Formula & Space group & Theory & Result \\
\hline
stannite-type ZnCu₂SiTe₄ & - & the study of doping limits (r2SCAN+rVV10, against HSE06's band edges) & n-type Fermi-level pinning position below the conduction band edge 0.696 eV; p-type dopability limit above the valence band edge -0.13 eV \\
Pd₂AgSe₃ & P3̄m1 & the study of doping limits (r2SCAN+rVV10, against HSE06's band edges) & n-type Fermi-level pinning position below the conduction band edge -0.71 eV; p-type dopability limit above the valence band edge 0.27 eV; higher of the two doping limits, each measured into the gap from its band edge 0.27 eV \\
ZrNa₂Se₃ & C2/m & the study of doping limits (r2SCAN+rVV10, against HSE06's band edges) & n-type Fermi-level pinning position below the conduction band edge -0.28 eV; p-type dopability limit above the valence band edge 0.11 eV; higher of the two doping limits, each measured into the gap from its band edge 0.11 eV \\
Sc₃BiS₆ & P2₁/m & the study of doping limits (r2SCAN+rVV10, against HSE06's band edges) & n-type Fermi-level pinning position below the conduction band edge 0.77 eV; p-type dopability limit above the valence band edge 0.33 eV; higher of the two doping limits, each measured into the gap from its band edge 0.77 eV \\
MgAl2Te4 & I-4 & the study of doping limits (r2SCAN+rVV10, against HSE06's band edges) & n-type Fermi-level pinning position below the conduction band edge 0.74 eV; p-type dopability limit above the valence band edge 0.76 eV \\
GeSi7 & I-43m & the study of doping limits (r2SCAN+rVV10, against HSE06's band edges) & n-type Fermi-level pinning position below the conduction band edge -1.01 eV; p-type dopability limit above the valence band edge -1.39 eV \\
CdAg₂SiTeSe₃ & P1 & the study of doping limits (r2SCAN+rVV10, against HSE06's band edges) & n-type Fermi-level pinning position below the conduction band edge 0.73 eV; p-type dopability limit above the valence band edge 0.40 eV; doping limit (lesser of n-type and p-type) 0.40 eV \\
HgBaSe₂ & Pmc2₁ & the study of doping limits (r2SCAN, against HSE06's band edges) & n-type Fermi-level pinning position below the conduction band edge -0.01 eV; p-type dopability limit above the valence band edge 0.15 eV \\
bixbyite In₂O₃ & Ia3̄ & the study of doping limits (r2SCAN, against HSE06's band edges) & n-type Fermi-level pinning position below the conduction band edge -2.18 eV; p-type dopability limit above the valence band edge 0.94 eV \\
SnIn₂ZnP₄ & I4̄2m & the study of doping limits (r2SCAN, against HSE06's band edges) & n-type Fermi-level pinning position below the conduction band edge 0.18 eV; p-type dopability limit above the valence band edge 0.38 eV; doping limit (lesser of n-type and p-type) 0.18 eV \\
Ga₂Ca₃N₄ & C2/c & the study of doping limits (r2SCAN, against HSE06's band edges) & n-type Fermi-level pinning position below the conduction band edge 0.76 eV; p-type dopability limit above the valence band edge 0.36 eV; doping limit (lesser of n-type and p-type) 0.36 eV \\
GeSiSe₃ & C2/m & the study of doping limits (r2SCAN+rVV10, against HSE06's band edges) & n-type Fermi-level pinning position below the conduction band edge 0.55 eV \\
BiCuS2 & Pnma & the study of doping limits (r2SCAN+rVV10, against HSE06's band edges) & n-type Fermi-level pinning position below the conduction band edge 0.31 eV; p-type dopability limit above the valence band edge 0.06 eV \\
SnZnCu₂Te₂Se₂ & C2 & the study of doping limits (r2SCAN+rVV10, against HSE06's band edges) & n-type Fermi-level pinning position below the conduction band edge 0.368 eV; p-type dopability limit above the valence band edge -0.15 eV \\
columbite-type V₂MgO₆ & - & the study of doping limits (r2SCAN, against HSE06's band edges) & n-type Fermi-level pinning position below the conduction band edge 0.525 eV; p-type dopability limit above the valence band edge 1.86 eV \\
wurtsalt ZrZnN₂ & - & the study of doping limits (r2SCAN, against HSE06's band edges) & n-type Fermi-level pinning position below the conduction band edge 1.01 eV; p-type dopability limit above the valence band edge 1.18 eV; doping limit (lesser of n-type and p-type) 1.01 eV \\
MgAl2Se2S2 & R-3m & the study of doping limits (r2SCAN+rVV10, against HSE06's band edges) & n-type Fermi-level pinning position below the conduction band edge 0.46 eV; p-type dopability limit above the valence band edge 1.24 eV; doping limit (lesser of n-type and p-type) 0.46 eV \\
Lu2Zr2O7 & C2/m & the study of doping limits (r2SCAN, against HSE06's band edges) & n-type Fermi-level pinning position below the conduction band edge 0.57 eV; p-type dopability limit above the valence band edge 2.25 eV \\
ordered Hg₀.₇₅Cd₀.₂₅Te & P4̄3m & the study of doping limits (r2SCAN, against HSE06's band edges) & n-type Fermi-level pinning position below the conduction band edge -0.694 eV; p-type dopability limit above the valence band edge -0.27 eV \\
MoNa₃N₃ & Cc & the study of doping limits (r2SCAN, against HSE06's band edges) & n-type Fermi-level pinning position below the conduction band edge -0.79 eV \\
Ta₂Zn₃O₈ & C2/c & the study of doping limits (r2SCAN, against HSE06's band edges) & n-type Fermi-level pinning position below the conduction band edge 0.98 eV; p-type dopability limit above the valence band edge 1.67 eV \\
ZnBa₂S₃ & Pnma & the study of doping limits (r2SCAN, against HSE06's band edges) & n-type Fermi-level pinning position below the conduction band edge 0.21 eV; p-type dopability limit above the valence band edge 0.20 eV \\
FeSi-type OsSi & P2₁3 & the study of doping limits (r2SCAN, against HSE06's band edges) & n-type Fermi-level pinning position below the conduction band edge 0.36 eV; p-type dopability limit above the valence band edge -0.86 eV \\
K2CuSb & Cmcm & the study of doping limits (r2SCAN+rVV10, against HSE06's band edges) & n-type Fermi-level pinning position below the conduction band edge 0.37 eV \\
CdSiN2 & Pna21 & the study of doping limits (r2SCAN, against HSE06's band edges) & n-type Fermi-level pinning position below the conduction band edge -0.07 eV; p-type dopability limit above the valence band edge 0.30 eV \\
ordered Cd₀.₅Zn₀.₅Se & P4̄m2 & the study of doping limits (r2SCAN+rVV10, against HSE06's band edges) & n-type Fermi-level pinning position below the conduction band edge -0.47 eV; p-type dopability limit above the valence band edge -0.30 eV \\
Ag₂BaTe₂ & Pnma & the study of doping limits (r2SCAN, against HSE06's band edges) & n-type Fermi-level pinning position below the conduction band edge 0.78 eV; p-type dopability limit above the valence band edge -0.34 eV \\
Tl2ZrTe3 & P21/m & the study of doping limits (r2SCAN, against HSE06's band edges) & n-type Fermi-level pinning position below the conduction band edge -0.20 eV; p-type dopability limit above the valence band edge -0.81 eV \\
SnPbTeSe & R3m & the study of doping limits (r2SCAN+rVV10, against HSE06's band edges) & n-type Fermi-level pinning position below the conduction band edge 0.15 eV; p-type dopability limit above the valence band edge -0.58 eV \\
In₅TlS₆ & P2₁/m & the study of doping limits (r2SCAN, against HSE06's band edges) & n-type Fermi-level pinning position below the conduction band edge 0.07 eV; p-type dopability limit above the valence band edge 0.46 eV \\
seligmannite (CuPbAsS₃) & - & the study of doping limits (r2SCAN+rVV10, against HSE06's band edges) & n-type Fermi-level pinning position below the conduction band edge 0.80 eV; p-type dopability limit above the valence band edge 0.03 eV \\
Ag2MgSiSe3S & Cm & the study of doping limits (r2SCAN, against HSE06's band edges) & n-type Fermi-level pinning position below the conduction band edge 0.879 eV; p-type dopability limit above the valence band edge 0.13 eV \\